Calculated properties

| Formula | Symmetry | Case | Theory | Result | experiment |
|---|---|---|---|---|---|
| SrPtCu4 | P-6m2 | Pd substituting for Cu (6-fold site), 1 in 24 | DFT (r2SCAN) | lattice constant a 5.250 Å; lattice constant c 4.106 Å; mean distance from the doped site to its 6 nearest neighbours 2.566 Å; change in volume per atom 0.614 % | - |
| Ag2MgBa4 | P63/mmc | Au substitutional on Ag, substituted fraction x = 1/12 | DFT (r2SCAN) | lattice constant a 6.021 Å; lattice constant c 17.85 Å; mean distance from the doped site to its 11 nearest neighbours 3.699 Å; change in volume per atom -0.436 % | - |
| ZnHg2Cd2S5 | Cm | - | hybrid DFT (HSE06) | lattice constant a 13.61 Å; lattice constant b 4.096 Å; lattice constant c 10.07 Å; density 5.771 g/cm³; mean distance to the nearest neighbour 2.475 Å; β of the conventional cell 119.2 ° | - |
| CaIn2Bi | P4/mmm | - | DFT (r2SCAN) | lattice constant a 4.668 Å; lattice constant c 5.129 Å | - |
| GaFe2AgTe4 | I-42m | Li substitutional on Fe, substituted fraction x = 1/8 | DFT (r2SCAN) | lattice constant a 6.186 Å; lattice constant c 12.28 Å; mean distance from the doped site to its 4 nearest neighbours 2.700 Å; change in volume per atom 0.313 % | - |
| Sc3Y3MgSe8 | R-3m | - | DFT (r2SCAN) | lattice constant a 7.877 Å; lattice constant c 19.48 Å | - |
| Ni2ZrSi2 | P4/nmm | - | DFT (r2SCAN) | lattice constant a 3.817 Å; lattice constant c 9.265 Å | - |
| InCaBr3 | - | (010)-oriented slab, thickness t ≈ 14 Å | DFT (PBEsol) | lattice constant a 4.202 Å; lattice constant b 10.71 Å; mean distance to the nearest neighbour 2.898 Å; height between the outermost atoms 12.71 Å | - |
| SrGeP2O8 | C2/m | Sn substituting for Ge, 1 in 4 | DFT (r2SCAN) | lattice constant a 7.923 Å; lattice constant b 5.131 Å; lattice constant c 7.400 Å; mean distance from the doped site to its 6 nearest neighbours 2.024 Å; change in volume per atom 2.423 % | - |
| SnS2 | R-3m | - | r2SCAN+rVV10 | lattice constant a 3.663 Å; lattice constant c 53.67 Å | a = 3.64, c = 53 Å (rhombohedral R-3m) |
| GaMnGe | P4/nmm | Zn substitutional on Ga, substituted fraction x = 1/8 | DFT (r2SCAN) | lattice constant a 4.020 Å; lattice constant c 5.896 Å; mean distance from the doped site to its 9 nearest neighbours 2.720 Å; change in volume per atom -0.748 % | - |
| Mn3ZnC | Pm-3m | - | DFT (PBEsol) | lattice constant a 3.783 Å | a = 3.93 Å (perovskite) |